Calculated properties

1. Pt-Ag compound Pt7Ag5 (P2/m), (100) face, film 17.8 angstroms in thickness: HSE06 work function 5.17 eV
2. LiIrF6 (R-3), (10-10) surface, 4.5 Å film: PBEsol work function 7.43 eV
3. vanadium selenide VSe2, neutral vanadium vacancy (Vac_V) in a sheet, 36 atoms per supercell: PBEsol work function 5.05 eV
4. MgMnGe, (100) film, about 8 Å thick, with Zn for the outermost Mg: r²SCAN (remark: doubtful) work function 4.31 eV
5. zirconium zinc nitride Zr2ZnN (R-3m), (11-20) face, film 9.8 angstroms in thickness: HISS+SOC work function 3.22 eV
6. W-Ni-Zn compound WNi3Zn2 (P4/mmm), (101) face, film 12.9 angstroms in thickness: HSE06 work function 4.39 eV
7. In4Sn5 (C2/m), (010) surface, 7.2 Å film: r²SCAN work function 4.10 eV
8. Ni-Pt compound NiPt, (001) thin film, approximately 8 Å thick: HSE06 (remark: doubtful: the cells may be in different spin or electronic states, so their differences needn't come from the stated change) work function 4.93 eV
9. Co-Pt compound CoPt5 (Cmmm), (100) face, film 7.7 angstroms in thickness: PBEsol work function 5.54 eV
10. Pt-Cu-Ga compound Pt4CuGa (C2/m), (100) face, film 11.0 angstroms in thickness: vdW-DF2 work function 5.52 eV
11. Co-Fe compound CoFe (Cmme), (010) face, film 4.0 angstroms in thickness: LDA work function 4.96 eV
12. CaLaO4 (Cm), (010) surface, 6.0 Å film: PBEsol work function 4.39 eV
13. Sc-Zn-Al compound Sc2ZnAl (P4/mmm), (110) face, film 7.0 angstroms in thickness: r²SCAN work function 4.00 eV
14. tantalum tungsten boride TaW2B4 (Immm), (010) face, film 8.0 angstroms in thickness: rev-vdW-DF2 work function 5.19 eV
15. Zr-Zn compound Zr5Zn (P4/mmm), (110) face, film 4.5 angstroms in thickness: HSEsol work function 4.07 eV
16. Ba-Au compound Ba2Au (Fd-3m), (001) face, film 9.9 angstroms in thickness: r²SCAN work function 2.40 eV
17. Ni-Cu-Al compound NiCu2Al (R3m), (11-20) face, film 6.5 angstroms in thickness: r²SCAN work function 4.45 eV
18. platinum palladium selenide Pt2PdSe6 (P-31m), 2D form, 2 layers thick: rev-vdW-DF2 work function 5.06 eV
19. W-Pd-Cu compound WPd3Cu2 (P4/mmm), (110) face, film 5.9 angstroms in thickness: GAM work function 4.54 eV
20. La-Au-Ag-Ga compound La4AuAg2Ga (R-3m), (10-10) face, film 6.1 angstroms in thickness: PBEsol work function 3.05 eV
21. calcium manganese iodide Ca2MnI6, neutral I vacancy (VI) in a sheet, 36 atoms per supercell: r²SCAN work function 3.23 eV
22. Au-Ag-Sn compound Au6AgSn8 (R-3), (10-11) face, film 13.1 angstroms in thickness: rev-vdW-DF2 work function 4.45 eV
23. Ta-Nb-Mo compound Ta2NbMo3 (P4/mmm), (110) face, film 4.5 angstroms in thickness: PBEsol work function 4.57 eV
24. Nb-Ir compound NbIr, (001) thin film, about 10 Å thick, with tantalum in place of the outermost niobium: rMS-RPBEl work function 4.07 eV